Relaxed structures from a DFT study of Al on Zr's site next to Cl on O's site in ZrO2 (P21/c); on the O site with 3 Zr at a mean 2.09 Å

They can include metastable forms, forms that only their symmetry keeps from distorting, and reference structures, such as a clean host or a free molecule. Many lattices were held, and may come from another functional. Learned potentials proposed many of the starting structures, and made any amorphous part.

A supercell with the defect (1 Al, 1 Cl, 95 O and 47 Zr atoms, charge -1, net moment 1 μB), relaxed in HSE06:
144
Lattice="-4.2917 -10.4497 -5.2508 4.2917 -10.4497 5.2508 -11.1685 5.2249 5.2802" pbc="T T T"
Zr -3.39 -10.274 -3.782
O -4.943 -9.136 -2.808
O -4.471 -6.593 -2.517
O -4.523 -11.813 -2.392
O -2.624 -9.57 -1.85
O -2.633 -4.372 -1.866
O -2.59 -14.765 -1.837
O -7.759 -9.543 -1.849
Zr -6.064 -10.672 -1.494
Zr -6.025 -5.461 -1.507
Zr -8.946 -8.055 -1.086
Zr -3.798 -8.074 -1.118
Zr -3.791 -13.302 -1.045
O -2.102 -17.362 -0.776
O -2.094 -12.161 -0.77
O -7.259 -12.145 -0.759
O -7.243 -6.962 -0.762
O -2.089 -6.955 -0.799
O -12.432 -6.902 -0.756
O -5.371 -14.415 -0.094
O -0.198 -14.417 -0.126
O -10.518 -9.158 -0.115
O -5.366 -9.184 -0.129
O -0.228 -9.174 -0.137
O -10.549 -3.957 -0.108
O -0.25 -3.989 -0.086
O -5.599 -3.964 -0.009
O -10.073 -6.491 0.139
O -4.9 -6.527 0.145
O -4.93 -11.725 0.18
O -3.072 -3.517 0.749
O -3.029 -13.976 0.814
O -8.188 -8.74 0.813
O -3.033 -8.747 0.787
O -13.378 -3.512 0.804
O -8.262 -3.455 0.847
Zr -1.346 -18.076 1.091
Zr -6.49 -12.838 1.134
Zr -1.319 -12.824 1.109
Zr -11.644 -7.618 1.114
Zr -6.485 -7.599 1.12
Zr -1.334 -7.613 1.102
Zr -11.646 -2.384 1.111
Zr -6.512 -2.371 1.142
Zr -1.279 -2.45 1.255
Zr 0.925 -15.457 1.52
Zr -4.242 -10.223 1.541
Zr 0.923 -10.188 1.481
Zr -9.403 -4.997 1.545
Zr -4.246 -5.002 1.534
Zr 0.937 -5.012 1.514
Zr -4.233 0.2 1.522
Zr -4.234 -15.464 1.556
Zr -9.39 -10.223 1.552
O -2.552 -11.353 1.844
O -7.682 -6.099 1.845
O -2.529 -6.127 1.847
O -7.711 -0.846 1.847
O -2.547 -16.636 1.858
O -7.687 -11.346 1.866
O -12.812 -6.119 1.87
O -2.539 -0.951 1.856
O -0.734 -14.374 2.47
O -5.808 -14.335 2.518
O -10.95 -9.095 2.522
O -5.807 -9.102 2.521
O -0.631 -9.117 2.501
O -10.968 -3.864 2.522
O -5.795 1.347 2.497
O -5.801 -3.869 2.55
O -0.63 -3.915 2.555
O -0.228 -11.819 2.73
O -5.355 -17.02 2.767
O -10.498 -11.766 2.766
O -5.361 -11.791 2.787
O -10.494 -6.559 2.774
O -5.358 -6.558 2.777
O -0.196 -6.576 2.756
O -10.526 -1.302 2.769
O -5.368 -1.327 2.761
O 1.798 -9.426 3.297
O -3.488 -14.786 3.437
O -8.598 -14.74 3.397
O -3.471 -9.54 3.426
O -8.639 -4.325 3.443
O -3.443 -4.298 3.408
O -8.648 0.961 3.433
O -8.633 -9.556 3.46
Zr -6.919 -15.895 3.743
Zr -1.764 -10.682 3.729
Zr -1.76 -5.467 3.748
Zr -12.077 -5.443 3.743
Zr -6.925 -5.428 3.748
Zr -6.946 -0.165 3.72
Zr -12.053 -10.669 3.757
Zr -6.918 -10.669 3.765
Zr -12.101 -0.199 3.757
Zr 0.521 -8.084 4.128
Zr 0.25 -13.456 4.173
Zr -9.825 -13.302 4.162
Zr -4.671 -13.288 4.173
Cl 2.349 -12.054 4.213
Zr -4.685 -8.062 4.174
Zr -9.811 -8.043 4.175
Zr -9.838 -2.806 4.151
Zr -4.672 -2.826 4.157
Zr -9.901 2.488 4.21
O -8.121 -1.677 4.441
O -8.114 -12.167 4.481
O -2.967 -12.164 4.471
O -8.089 -6.955 4.459
O -2.972 -6.931 4.474
O -11.345 -14.593 4.96
O -1.069 -9.187 5.118
O -6.23 -3.944 5.13
O -6.247 -9.164 5.164
O -10.937 -11.76 5.395
O -5.798 -11.702 5.403
O -0.649 -11.727 5.381
O -10.92 -6.484 5.391
O -5.774 -6.493 5.419
O -0.628 -6.502 5.388
O -10.937 -1.276 5.406
O -5.786 -1.243 5.379
O -10.81 3.728 5.685
O 1.273 -8.785 6
O -3.9 -8.727 6.045
O -3.898 -3.509 6.037
O -9.08 -3.436 6.012
O -9.017 1.664 6.045
O -9.081 -8.655 6.112
Zr -7.353 -2.339 6.32
Zr -2.184 -7.622 6.355
Zr -7.373 -7.532 6.415
Zr -5.128 -10.181 6.817
Zr -5.084 -5.006 6.788
O -8.425 -5.88 6.968
O -8.535 -11.326 7.074
O -3.391 -6.134 7.101
O -8.539 -0.895 7.115
O -6.657 -3.796 7.699
O -6.681 -9.006 7.801
O -6.27 -6.377 8.115
Al -7.704 -5.006 8.567
